DFT results

siderite (ferrous carbonate) (non-spin-polarized) was studied in DFT-PBEsol (remark: doubtful), where its total energy with respect to the ferromagnetically initialised solution equals 436.3 meV per Fe atom.
NbFePb2O6 in Pmm2 (AFM, alternating (100) planes) was studied in PBEsol+U (remark: doubtful: it includes the strain energy of another functional's geometry), where its total energy with respect to the ferromagnetically initialised solution equals -150.5 meV per Fe atom.
iron monoantimonide in P6_3/mmc (AFM, alternating (0001) planes) was studied in LAK (remark: doubtful: it includes the strain energy of another functional's geometry), where its total energy with respect to the ferromagnetically initialised solution equals 288.0 meV per Fe atom.
Within r2SCAN+rVV10, Fe6HfGe6 in P6/mmm (AFM, alternating (0001) planes) (remark: doubtful: it includes the strain energy of another functional's geometry) is found to have a total energy with respect to the ferromagnetically initialised solution of -46.39 meV per Fe atom.
Within DFT-PBE, GaFe6Sb in P-6m2 (non-spin-polarized) (remark: doubtful) is found to have a total energy with respect to the ferromagnetically initialised solution of 395.3 meV per Fe atom.
Within DFT-r2SCAN, BFN in P4/mmm (AFM, alternating (110) planes) (remark: doubtful: it includes the strain energy of another functional's geometry) is found to have a total energy with respect to the ferromagnetically initialised solution of -215.0 meV per Fe atom.
Fe2AsBr in P-6m2 (non-spin-polarized) was studied in revTPSS (remark: doubtful: it includes the strain energy of another functional's geometry), where its total energy with respect to the ferromagnetically initialised solution equals 385.2 meV per Fe atom.
Within DFT (LDA), GaFe2InO6 in P-3m1 (non-spin-polarized) (remark: doubtful: it includes the strain energy of another functional's geometry) is found to have a total energy with respect to the ferromagnetically initialised solution of 240.7 meV per Fe atom.